According to MACE-MPA-0 (machine-learned potential), AgBGeO4 in I-4 has a bulk modulus B0 of 109 GPa.
At the MACE-MPA-0 (machine-learned potential) level, ZrFeNiSi2 in I-4m2 shows a bulk modulus B0 of 166 GPa.
According to r²SCAN, NiCu3 in Cmmm has an electron-phonon coupling constant λ of 0.095 and an electron mean free path λ (300 K) of 30.36 nm.
According to r²SCAN, NaGaIn2Br6 in R-3 has a lowest zone-center optical phonon frequency (negative if imaginary) of 36.20 cm-1, an average high-frequency dielectric constant of 4.200 and an isotropically averaged refractive index n(λ → ∞) of 2.049.